Computed values

r2SCAN+U run on PuNiF6 [R-3, #148] finished: shear modulus G = 19.8 GPa, modulus of elasticity = 45.8 GPa, Poisson's coefficient ν = 0.15, mass density = 5.94 g cm⁻³, inverse volume compressibility = 17.7 GPa, universal anisotropy = 3.7
DFT (r2SCAN) run on InS [R3m] finished: shear modulus G = 16.4 GPa, modulus of elasticity = 40.3 GPa, Poisson's coefficient ν = 0.23, mass density = 5.04 g cm⁻³, inverse volume compressibility = 18.0 GPa, universal anisotropy = 1.9 [expt.: InS (Pnnm): density = 5.18 g/cm³]
DFT (r2SCAN) run on Y3PtCu3 [Imm2] finished: shear modulus G = 18.9 GPa, modulus of elasticity = 52.5 GPa, Poisson's coefficient ν = 0.39, mass density = 7.45 g cm⁻³, inverse volume compressibility = 80.9 GPa, universal anisotropy = 0.31
DFT (r2SCAN) run on NiLaP [P63/mmc, #194] finished: shear modulus G = 48.3 GPa, modulus of elasticity = 127 GPa, Poisson's coefficient ν = 0.31, mass density = 6.60 g cm⁻³, inverse volume compressibility = 112 GPa, universal anisotropy = 0.08